FeGaI6 (Cm), at 0.5 GPa | mTASK | largest spin moment on one atom: 3.929 μB
In6O3N2 (C2/m) | r2SCAN meta-GGA | volume: 15 Å³ per atom